Computed values

amorphous SiO2 with a surface OH density of 4.1 nm⁻², band of the O-H stretch of hydrogen-bonded OH bonded to Si (the lower in wavenumber of 2 such; one mode per cell) at the reacting site before the step O-H* + O-MoCl4* → (O)2MoCl3* + HCl (earlier: MoCl5 binds at O-H and loses Cl as HCl), A_cell = 1.5 nm² | PBEsol (remark: such values missed their lab check in r2SCAN+rVV10; one small patch, and a learned potential made the glass) | wave number (harmonic) 3339 1/cm